First-principles data

Compound & Symmetry & System & Functional & Result \\
\hline
CoPtNi$_2$Si$_4$ & Pm, #6 & Ga$_\text{Si}$ center (site 2 of 4), 12.5% Ga-doped & DFT (PBEsol) & N(E) within ~0.4 eV of E$_F$ 0.295 states/eV per atom \\
arsenic selenide (As$_2$Se$_3$) & C2/m, #12 & sheet, 1-layer slab & PET-OMat-S+D3(BJ) (machine-learned potential) & energy of cleavage 0.5 J m-2 \\
RbTiPBr$_2$ & P-6m2, #187 & - & PET-OMat-S (machine-learned potential) & G$_{Hill}$ 9.92 GPa; isotropic Young's modulus in the Voigt–Reuss–Hill (VRH) scheme 27.19 GPa; elastic stiffness coefficient c$_{11}$ 46.66 GPa; elastic stiffness coefficient c$_{12}$ 41.07 GPa; elastic stiffness coefficient c$_{13}$ 16.15 GPa; elastic stiffness coefficient c$_{33}$ 75.10 GPa \\
GaAlO3 & R-3 & Zn substituting for Al, 25% Zn & DFT-LDA & cell spin magnetic moment 1 μB; highest spin magnetic moment among all atomic sites 0.144 μB \\